DFT results

Crystal, Symmetry, Case, Functional, Result
rhombohedral Ag₅Cu₃, R3m, -, PBEsol, density of states within about 0.2 eV of the Fermi energy 0.279 states/eV per atom; shear modulus (VRH average) 36.94 GPa; Young's modulus (Voigt–Reuss–Hill average) 101.3 GPa; elastic stiffness c11 192.1 GPa; elastic stiffness c12 107.1 GPa; elastic stiffness c13 94.96 GPa
hexagonal Fe₆Ge₂Si (101̄0) surface, P6̄2m, 11.2 Å thick layer, HSEsol, density of states within about 0.2 eV of the Fermi energy 0.369 states/eV per atom; degree of spin polarisation around EF -26.49 %; largest local spin magnetic moment μ_spin 3.030 Bohr magnetons